DFT results

B at the coincidence boundary between Ir (111) and TiN (001), interfacial solute density of one atom per 1.02 nm², 16:11 surface cells in coincidence at 4.3°, TiN side strained by 3.6% and 0.3% / DFT (r2SCAN) (remark: not checked against measurements; an idealized interface, with no sites tried inside the TiN) / ΔEFS of an interstitial solute, bulk Ir site to TiN fracture surface (negative if bound) 0.66 eV